Q: What does GFN1-xTB (tight binding) give for triclinic ordered Hf0.5Zr0.5Ta0.5Nb2.5S6 in P1, #1?
A: The alloy formation enthalpy from the P1 parent compounds Zr2TaNb5S12 and Hf2TaNb5S12 is 0.476 meV/atom.